Computed values

Within r²SCAN+rVV10, the Pd_Pt defect (site 2 of 3) in ZrTi4Pt3Si8 in Pm (1 out of 6) is found to have a near-Fermi-level density of states (DOS, window half-width ≈ 0.4 eV) of 0.485 states/eV per atom. Within rev-vdW-DF2, Ta2Se in P4/nmm is found to have a near-Fermi-level density of states (DOS, window half-width ≈ 0.4 eV) of 0.596 states/eV per atom. Within r2SCAN meta-GGA, Al substituting for Zn (site 1 of 2) in Au10Zn2Bi in P-1 (1 in 4) is found to have a near-Fermi-level density of states (DOS, window half-width ≈ 0.4 eV) of 0.306 states/eV per atom. The Ag_La^{0} defect in LaAg5 in F-43m (24-site supercell) was studied in r2SCAN meta-GGA, where its near-Fermi-level density of states (DOS, window half-width ≈ 0.4 eV) equals 0.426 states/eV per atom. Within HSE06 hybrid DFT, the Cr_V defect in VSnS2Se2 in P-3m1 (1 out of 4) is found to have a near-Fermi-level density of states (DOS, window half-width ≈ 0.4 eV) of 0.171 states/eV per atom, a spin polarisation near the Fermi level of 61.26 %, a cell spin magnetic moment of 5.372 Bohr magnetons and a maximum spin magnetic moment on a single atom of 3.082 Bohr magnetons. Within BEEF-vdW, a neutral H interstitial in Mn2NiGe in P4/mmm (32-atom cell) is found to have a near-Fermi-level density of states (DOS, window half-width ≈ 0.4 eV) of 0.869 states/eV per atom, a spin polarisation near the Fermi level of -32.20 %, a cell spin magnetic moment of 47.01 Bohr magnetons and a maximum spin magnetic moment on a single atom of 2.907 Bohr magnetons. A neutral Nb vacancy (site 1 of 4) in Nb4MoCN4 in P3m1 (40-atom cell) was studied in HSE06 hybrid DFT, where its near-Fermi-level density of states (DOS, window half-width ≈ 0.4 eV) equals 0.117 states/eV per atom. P substituting for N in K2N2F in P-1 (1 in 14) was studied in SOGGA, where its near-Fermi-level density of states (DOS, window half-width ≈ 0.4 eV) equals 0.373 states/eV per atom. The As_Si defect (next to 4 Si, 7 Ti and 1 V) in Ti7VSi8 in Pmmm (1 out of 16) was studied in DFT (PBEsol), where its near-Fermi-level density of states (DOS, window half-width ≈ 0.4 eV) equals 0.645 states/eV per atom. Within HSE06+D3(BJ), 1T-platinum(IV) selenide is found to have a near-Fermi-level density of states (DOS, window half-width ≈ 0.4 eV) of 0.156 states/eV per atom. MgMnPd6 in I4mm was studied in DFT (PBEsol), where its near-Fermi-level density of states (DOS, window half-width ≈ 0.4 eV) equals 0.851 states/eV per atom, its spin polarisation near the Fermi level equals 8.04 % and its maximum spin magnetic moment on a single atom equals 3.929 Bohr magnetons. Hf2Ta4NbC7 in I4mm was studied in vdW-DF2, where its near-Fermi-level density of states (DOS, window half-width ≈ 0.4 eV) equals 0.321 states/eV per atom. La2Ir2Al3 in C2/m was studied in r²SCAN+SOC, where its near-Fermi-level density of states (DOS, window half-width ≈ 0.4 eV) equals 0.559 states/eV per atom. TiCoSn in Pnma was studied in HSE06 hybrid DFT, where its near-Fermi-level density of states (DOS, window half-width ≈ 0.4 eV) equals 0.358 states/eV per atom. Within SCAN, Ta4Ni3PtSi4 in P-43m is found to have a near-Fermi-level density of states (DOS, window half-width ≈ 0.4 eV) of 0.772 states/eV per atom. Within r2SCAN meta-GGA, the Cu_Al defect in Ni5Al2Ge in C2/m (1 out of 8) (remark: doubtful: the average over energy may be far from the value at the Fermi level itself, and can even change the other way) is found to have a near-Fermi-level density of states (DOS, window half-width ≈ 0.4 eV) of 0.581 states/eV per atom. Within GAM, the Al_Ga defect in Pt4Zn3Ga in C2/m (1 out of 4) is found to have a near-Fermi-level density of states (DOS, window half-width ≈ 0.4 eV) of 0.228 states/eV per atom. Within HSE06 hybrid DFT, the V_Mo^{0} defect in HfTa2MoC4 in I-4m2 (32-site supercell) is found to have a near-Fermi-level density of states (DOS, window half-width ≈ 0.4 eV) of 0.238 states/eV per atom. Within r2SCAN meta-GGA, Ti3VC2N2 in Cm is found to have a near-Fermi-level density of states (DOS, window half-width ≈ 0.4 eV) of 0.407 states/eV per atom. The Ni_Pt defect in PtAs in P-3m1 (1 out of 18) was studied in HSE06 hybrid DFT, where its near-Fermi-level density of states (DOS, window half-width ≈ 0.4 eV) equals 0.338 states/eV per atom. Te substituting for S (site 7 of 7) in W3ReS7Se in P3m1 (1 in 21) was studied in GFN1-xTB (tight binding), where its near-Fermi-level density of states (DOS, window half-width ≈ 0.4 eV) equals 0.288 states/eV per atom. NbCo in P21/m was studied in vdW-DF2, where its near-Fermi-level density of states (DOS, window half-width ≈ 0.4 eV) equals 0.866 states/eV per atom. Within r2SCAN meta-GGA, the Pb_In defect (site 2 of 3) in CoIn6 in P4/mmm (1 out of 24) is found to have a near-Fermi-level density of states (DOS, window half-width ≈ 0.4 eV) of 0.594 states/eV per atom. The Pb_Ru defect in B2 TiRu (12.5% Pb doping) was studied in vdW-DF-cx, where its near-Fermi-level density of states (DOS, window half-width ≈ 0.4 eV) equals 0.723 states/eV per atom.